Computed values

When monoclinic KMn2Cl6 (C2/m, #12) is calculated with r2SCAN+U+rVV10, the hole eff. mass (b direction) is 8.8 m₀, the hole mass along an axis tilted 7° from [101] is 12 m₀ and the hole mass along an axis tilted 8° from [10−1] is 36 m₀.
We ran DFT-HSE06 on rhombohedral AcV3(BO3)4 (R3, #146) and found that its calculated direct gap E_g^dir is 3.10 eV and its calculated band gap in the presence of spin-orbit coupling is 2.98 eV.
When cubic Nb2MnFe (Fm-3m, #225) is calculated with DFT-r2SCAN, the stiffness coefficient c11 is 334 GPa, the stiffness coefficient c12 is 146 GPa and the stiffness coefficient c44 is 66.9 GPa.
We ran r2SCAN+rVV10 on rhombohedral KPmSe2 (R-3m, #166) and found that its density of states effective mass for electrons is 1.3 m₀, its 300 K effective density of conduction-band states N_C is 3.9e+19 cm⁻³, its ΔE to next CB is 2.29 eV, its effective hole mass is 0.72 m₀, its density of states effective mass of holes is 1.4 m₀ and its effective valence band density of states (300 K) is 4.1e+19 cm⁻³.
We ran r2SCAN+rVV10 on orthorhombic VO2F (Pnma, #62) and found that its average Bader volume per V atom is 6.7 Å³, its average Bader volume per O atom is 13.1 Å³ and its average Bader volume per F atom is 14.0 Å³.
We ran DFT-HSE06 on K3DyHo2O6 (C2/m) (remark: 4f levels left out) and found that its calculated direct gap E_g^dir is 5.67 eV.
When orthorhombic HfIrGe (Pnma, #62) is calculated with DFT-r2SCAN, the average Bader volume per Hf atom is 13.3 Å³, the average Bader volume per Ir atom is 20.9 Å³ and the average Bader volume per Ge atom is 15.1 Å³.
When Ag2Pd(NO2)4 (P21/c) is calculated with DFT-r2SCAN, the mean atoms-in-molecules (AIM) charge on Ag is 0.76 e, the mean atoms-in-molecules (AIM) charge on Pd is 0.83 e, the mean atoms-in-molecules (AIM) charge on N is 0.49 e and the mean atoms-in-molecules (AIM) charge on O is -0.54 e.
When orthorhombic YbRu2Al10 (Cmcm, #63) is calculated with DFT-r2SCAN, the Yb 5d partial density of states at the Fermi level per eV per Yb atom is 0.34, the Yb 4f partial density of states at the Fermi level per eV per Yb atom is 1.27, the Ru 4d partial density of states at the Fermi level per eV per Ru atom is 0.40 and the Al 3p partial density of states at the Fermi level per eV per Al atom is 0.21.
We ran r2SCAN+rVV10 on tetragonal Sr2PdAu3Bi4 (P-4m2, #115) and found that its Im ε_inter at ħω = 3 eV is 12 and its Im ε_inter at ħω = 5 eV is 6.5.
We ran r2SCAN with spin–orbit coupling on monoclinic Cs2RbK3F6 (C2/m, #12) and found that its E_g (r2SCAN+SOC) is 6.46 eV.
We ran DFT-r2SCAN on tetragonal PbTh2N2 (I4/mmm, #139) and found that its calculated band gap in the presence of spin-orbit coupling is 0.00 eV.